- clean (0001) surface of ruthenium, reaction Hf(OtBu)4 → Hf(OtBu)3* + OtBu* (Hf(OtBu)4 = tetrakis(tert-butoxo)hafnium) at a full inhibitor layer of acetylacetone (enol) (bound by Hacac → C5H7O2* + ½ H2; 2.5 per nm²), less one molecule per cell,, at a gas pressure of 10 Pa, in a 1.57 nm² simulation cell: transition-state theory on r2SCAN+rVV10 (remark: not checked against measurements; from a constrained structure, not a true saddle; the product can fall back, so it assumes a further step that takes 1 s; with estimated vibrations) log10 of the net turnover frequency in s⁻¹ at 150 °C, neglecting competing reactions -8.6, log10 of the net turnover frequency in s⁻¹ at 250 °C, neglecting competing reactions -10.4, log10 of the net turnover frequency in s⁻¹ at 350 °C, neglecting competing reactions -11.5
- rhombohedral BaTiO3 (R3m), Cu on Ba's site: G0W0 from r2SCAN + r2SCAN relaxation energies (remark: less sure for a partly filled d or f shell; the host's gap is unsure; a doubtful quasiparticle; not converged with the cell's size; not checked against measurements) E(0/1−) - E_VBM 3.17 eV